Computed values

Within HSE06, CaLi2TeI2 in I4/mmm, tetragonal is found to have a calculated minimum direct energy gap of 3.17 eV.
NbTiLaO6 in P2_12_12_1, orthorhombic was studied in r²SCAN, where its magnetic moment per atom equals 0.0 μB/atom.
CsAuO2H2 in P1, triclinic was studied in HSE06, where its calculated minimum direct energy gap equals 4.93 eV and its calculated E_gap with SO coupling equals 4.67 eV.
Within Boltzmann transport at a constant relaxation time (r²SCAN's bands fitted to HSE06's, with spin-orbit coupling), CaRb2H4 in I4/mmm, tetragonal (temperature: 600, bands: hse06, doping: 21) is found to have a CRTA Seebeck coefficient α at a p-type doping level of 10²¹ cm⁻³ and 600 K of 183 μV K⁻¹, a conductivity mass for p-type doping of 10²¹ cm⁻³ at 600 K of 3.08 mₑ, a complexity factor N_v*K* for p-type doping of 10²¹ carriers/cm³ at 600 K of 1.6, a maximum p-type power factor at 600 K (τ = 10 fs) of 30.7 μW/(cm K²), a maximum p-type power factor along the best axis at 600 K (τ = 10 fs) of 33.4 μW/(cm K²) and a best-to-worst-axis S²σ ratio at 600 K, at the hole concentration that maximizes the best-axis S²σ of 1.3.
PbCdPt in F-43m, cubic was studied in r²SCAN, where its volume per atom equals 23 A^3/atom.
BaTlI3 in Pnma, orthorhombic was studied in r²SCAN+rVV10, where its volume per atom equals 42 A^3/atom.
LiBaPbSn in Cmcm (pair: Pb Sn) was studied in PET-MAD, in a cluster expansion on structures that the potential relaxed and DFT didn't, where its order–disorder transition temperature from an MLIP-based cluster expansion equals 290 K, its complete disordering temperature (MLIP-based cluster expansion) equals 2178 K, its fraction of antisite defects at 1000 K (ML potential cluster expansion) equals 39.5 % and its cluster-expansion ordering energy based on a machine-learned interatomic potential equals 9 meV per atom.
CdCa2Br6 in P-31m, trigonal (temperature: 300) was studied in Boltzmann equation in PET-MAD, on a structure that the potential relaxed and DFT didn't, where its off-diagonal fraction κ_OD/κ_L at 300 K (phonon Boltzmann transport, MLFF) equals 18 %, its four-phonon scattering fraction for heat-carrying phonons at 300 K (BTE, MLIP) equals 13 % and its MLIP-BTE mean free path Λ_50 at 50% thermal conductivity accumulation at 300 K equals 9.0 nm.
Within r²SCAN, thallium indium selenide in R-3m, rhombohedral is found to have a static k value of 40.
Ca3AsCl3 in Pm-3m, cubic was studied in rev-vdW-DF2, where its mass density equals 2.69 g/cm^3 and its formation energy ΔE_cp relative to the most competing phases equals -22 meV per atom.
LaHgAlSe4 in Ama2 was studied in r²SCAN, where its electronic contribution to the dielectric constant from r2SCAN equals 7.53.
Within r²SCAN, RaGaReN4 in I-4 is found to have a formation energy from the elements of -0.5 eV per atom.